InGaZnO4 in the amorphous phase, In atom (neighbours O at 2.01, 2.07, 2.09 and 2.17 Å; nearest metal Ga at 3.34 Å; 3.97 Å from the defect) at interstitial H (charge 0; as H on metal; nearest metals Zn at 1.8 Å, Zn at 2.7 Å, Ga at 3.0 Å, Ga at 3.3 Å and Ga at 3.3 Å) | HSE06 on r²SCAN geometries (remark: a learned potential made the glass; this form is never the stable one in HSE06) | spin-up minus spin-down s-electron count in the atomic PAW sphere 0.000 electrons | atomic p spin population (PAW sphere) 0.000 electrons | on-site d spin population (PAW sphere) 0.000 electrons
amorphous oxide of Ga and Zn in the atomic ratio 1:1, H atom (neighbours Zn at 2.05 Å (which has 3 O); nearest O at 2.64 and 2.89 Å; H at 0.764 Å) at an O vacancy holding two H (charge +1; as H2; the missing O was bonded to 2 Ga and 2 Zn; nearest metals Ga at 1.9 Å, Zn at 2.4 Å, Zn at 3.0 Å, Zn at 3.0 Å and Ga at 3.1 Å) | HSE06 on r²SCAN geometries (remark: a learned potential made the glass; this form is never the stable one in HSE06) | spin-up minus spin-down s-electron count in the atomic PAW sphere -0.003 electrons
amorphous oxide of In and Zn in the atomic ratio 2:1, O atom (neighbours Zn at 2.09 Å (which has 4 O), In at 2.14 Å (3 O), In at 2.18 Å (6 O), In at 2.26 Å (6 O); 3.02 Å from the defect) at an O vacancy (charge +1; the missing O was bonded to 3 In; nearest metals In at 2.0 Å, In at 2.1 Å, In at 2.9 Å, In at 3.2 Å and In at 3.7 Å) | r2SCAN (remark: a learned potential made the glass; it may ionize in a larger cell; this form is never the stable one in HSE06) | spin-up minus spin-down s-electron count in the atomic PAW sphere 0.006 electrons | atomic p spin population (PAW sphere) 0.034 electrons
amorphous In-Ga-Zn oxide (In:Ga:Zn = 1:1:2), Zn atom (neighbours O at 1.84, 1.85 and 2.01 Å; nearest metal In at 2.95 Å; 2.48 Å from the defect) at an O vacancy (charge +1; the missing O was bonded to 1 In, 1 Ga and 2 Zn; nearest metals In at 1.6 Å, Zn at 2.3 Å, Zn at 2.5 Å, Ga at 2.7 Å and Zn at 3.5 Å) | LAK on r²SCAN geometries (remark: a learned potential made the glass; this form is never the stable one in HSE06) | spin-up minus spin-down s-electron count in the atomic PAW sphere -0.007 electrons | atomic p spin population (PAW sphere) 0.010 electrons | on-site d spin population (PAW sphere) 0.027 electrons
amorphous oxide of In and Ga in the atomic ratio 1:5, O atom (neighbours Ga at 1.89 Å (which has 4 O), In at 2.20 Å (5 O), In at 2.27 Å (6 O), In at 2.34 Å (6 O); 3.32 Å from the defect) at an O vacancy holding one H (charge 0; as H on metal; the missing O was bonded to 1 In and 2 Ga; nearest metals Ga at 1.9 Å, In at 2.1 Å, Ga at 2.1 Å, Ga at 3.1 Å and Ga at 3.6 Å) | r2SCAN (remark: a learned potential made the glass; this form is never the stable one in HSE06) | spin-up minus spin-down s-electron count in the atomic PAW sphere 0.006 electrons | atomic p spin population (PAW sphere) 0.045 electrons
amorphous oxide of Ga and Zn in the atomic ratio 1:2, Zn atom (neighbours O at 1.90, 1.95, 2.11 and 2.36 Å; H at 1.62 Å; nearest metal Zn at 2.83 Å; 1.62 Å from the defect) at interstitial H (charge 0; as H on metal; nearest metals Zn at 1.6 Å, Zn at 1.7 Å, Ga at 2.6 Å, Zn at 2.7 Å and Zn at 2.9 Å) | r2SCAN (remark: a learned potential made the glass; the structure isn't a minimum in HSE06; this form is never the stable one in HSE06) | spin-up minus spin-down s-electron count in the atomic PAW sphere 0.006 electrons | atomic p spin population (PAW sphere) 0.010 electrons | on-site d spin population (PAW sphere) 0.049 electrons
amorphous In-Ga-Zn oxide (In:Ga:Zn = 1:3:2), H atom (neighbours Ga at 1.55 Å (which has 3 O); nearest O at 2.58 and 2.84 Å) at an O vacancy holding one H (charge 0; as H on metal; the missing O was bonded to 3 Ga; nearest metals Ga at 1.7 Å, Ga at 2.0 Å, Ga at 2.1 Å, Ga at 3.4 Å and Ga at 3.6 Å) | HSE06 on r²SCAN geometries (remark: a learned potential made the glass; this form is never the stable one in HSE06) | spin-up minus spin-down s-electron count in the atomic PAW sphere 0.015 electrons
amorphous oxide of Ga and Zn in the atomic ratio 5:1, Ga atom (neighbours O at 1.82, 1.84 and 1.86 Å; nearest metal Ga at 2.77 Å; 1.89 Å from the defect) at an O vacancy (charge +1; the missing O was bonded to 2 Ga and 1 Zn; nearest metals Ga at 1.9 Å, Ga at 1.9 Å, Zn at 2.6 Å, Ga at 3.1 Å and Ga at 3.3 Å) | r2SCAN (remark: a learned potential made the glass; this form is never the stable one in HSE06) | spin-up minus spin-down s-electron count in the atomic PAW sphere 0.041 electrons | atomic p spin population (PAW sphere) 0.077 electrons | on-site d spin population (PAW sphere) 0.019 electrons
amorphous Ga2O3, Ga atom (neighbours O at 1.78, 1.85, 1.89, 1.91 and 2.32 Å; nearest metal Ga at 2.92 Å; 4.92 Å from the defect) at an O vacancy (charge +1; the missing O was bonded to 3 Ga; nearest metals Ga at 1.9 Å, Ga at 2.4 Å, Ga at 3.0 Å, Ga at 3.2 Å and Ga at 3.7 Å) | LAK on r²SCAN geometries (remark: a learned potential made the glass; this form is never the stable one in HSE06) | spin-up minus spin-down s-electron count in the atomic PAW sphere 0.001 electrons | atomic p spin population (PAW sphere) 0.001 electrons | on-site d spin population (PAW sphere) 0.001 electrons
non-crystalline In–Ga–Zn oxide with [In]:[Ga]:[Zn] = 1:3:6, Zn atom (neighbours O at 1.90, 1.92 and 1.96 Å; H at 1.89 Å; nearest metal Ga at 2.95 Å; 1.89 Å from the defect) at an O vacancy holding one H (charge 0; as H on metal; the missing O was bonded to 2 In, 1 Ga and 1 Zn; nearest metals In at 1.9 Å, Zn at 2.0 Å, Ga at 2.6 Å, In at 2.6 Å and Zn at 3.0 Å) | r2SCAN (remark: a learned potential made the glass; this form is never the stable one in HSE06) | spin-up minus spin-down s-electron count in the atomic PAW sphere 0.002 electrons | atomic p spin population (PAW sphere) 0.003 electrons | on-site d spin population (PAW sphere) 0.003 electrons
non-crystalline In–Ga–Zn oxide with [In]:[Ga]:[Zn] = 3:1:1, In atom (neighbours O at 2.04, 2.11, 2.15, 2.17, 2.24 and 2.25 Å; nearest metal Zn at 2.91 Å; 3.69 Å from the defect) at interstitial H (charge 0; as H on metal; nearest metals Zn at 1.7 Å, In at 1.9 Å, In at 3.4 Å, In at 3.5 Å and Zn at 3.6 Å) | LAK on r²SCAN geometries (remark: a learned potential made the glass; the structure isn't a minimum in HSE06; this form is never the stable one in HSE06) | spin-up minus spin-down s-electron count in the atomic PAW sphere -0.002 electrons | atomic p spin population (PAW sphere) -0.003 electrons | on-site d spin population (PAW sphere) 0.001 electrons